Computed values

At the r2SCAN meta-GGA level, AlTaO₄ [C2/m] (remark: without LO-TO splitting) shows an ω_max(Γ) of 954 1/cm. At the r²SCAN+rVV10 level, Tl₂CN₂ [I4/mmm] shows a magnetic moment of 0.0 Bohr magnetons per atom. At the r2SCAN meta-GGA level, UNi5 [F-43m] shows a root-mean-square Fermi speed ⟨v_F²⟩^(1/2) of 1.53 10⁵ m/s, an intraband plasma frequency for a-axis polarisation of 1.83 eV, a plasma frequency along the b axis of 1.83 eV and a ħω_p,c of 1.83 eV. According to r2SCAN meta-GGA, a (110) slab of Ta₄Ir₂N [Fd3̄m] has a surface formation energy of 2.7 J/m2. At the HSE06 hybrid DFT level, BeMoO₄ [I4̄] shows a calculated minimum vertical gap between the valence and conduction bands of 5.62 eV. At the r²SCAN+rVV10 level, NiMnFeNbO₆ [R3] shows a largest atomic magnetic moment of 3.92 μ_B, a magnetization of 0.22 T and an energy by which FM order is favored over the best competing order of -186 meV per magnetic atom. According to r²SCAN+rVV10, RbKNa₂Bi₂Si₂O₇(CO₃)₂ [P1̄] has a conduction-band density of states effective mass of 1.23 m_0, a hole density-of-states effective mass of 2.01 m_0, a smallest vertical gap to the next band up among states near the conduction band edge of 0.02 eV, an electron effective mass in the lightest direction of 0.83 m_0, a maximum directional electron effective mass of 1.80 m_0 and an energy separation between the CBM and the opposite-spin conduction band edge of 0.00 eV. At the r2SCAN meta-GGA level, a (001) slab of MnFe₆Co₄Al [P4/nmm] shows an Ead of H using r²SCAN of -0.45 eV, an Ead of N using r²SCAN of -1.26 eV and a r2SCAN-calculated ΔΔE_ads(H − N) of 0.81 eV. At the r²SCAN+rVV10 level, ScHf₂Ge₄VSe₁₂ [P3] shows a mean atomic volume of 24 Å³ per atom. According to r2SCAN meta-GGA, Al3Si2As3 [Pmn21] has a calculated bandgap energy of 1.4 eV. According to r2SCAN meta-GGA, the (0001) surface of Pt4P [R-3m] has a WF of 5.4 eV. According to r2SCAN meta-GGA, LaYC₂As [P4/mmm] has a mass density of 5.36 g cm⁻³, an E_coh per atom of 6.15 eV atom⁻¹ and an electronic DOS g(EF) of 0.291 per eV per atom.